When W₂MnPtNi₂ in P4mm (biaxial ε∥ = +0.8%, (100) plane) is calculated with DFT (PBEsol), the c is 11.32 Å, the crystallographic density Dx is 15.30 g/cm3, the average nearest-neighbour interatomic distance is 2.619 Å, the minimum distance from Ni to its nearest neighbors is 2.603 Å, the longest Ni–neighbour distance in the first coordination sphere is 2.677 Å and the strain along the (100) plane normal is -0.509 %. When RbPrS2 in R-3m (+0.75% biaxial strain in the (0001) plane) is calculated with DFT (PBEsol) (remark: doubtful: the cell may not be fully relaxed), the c is 22.59 Å, the crystallographic density Dx is 4.235 g/cm3, the average nearest-neighbour interatomic distance is 2.952 Å, the minimum distance from Pr to its nearest neighbors is 2.827 Å, the longest Pr–neighbour distance in the first coordination sphere is 2.827 Å and the strain along the (0001) plane normal is -0.357 %. In experiments on unstrained RbPrS2 (α-NaFeO2 type, R-3m), a = 4.222, c = 22.87 Å (X-ray diffraction). When Pd₄Cd₃Al in I4/mmm is calculated with DFT (r2SCAN) (remark: doubtful), the c is 14.14 Å. When Li₂CdGeS₄ in I4̄2m is calculated with DFT (PBEsol) (remark: doubtful), the c is 11.11 Å.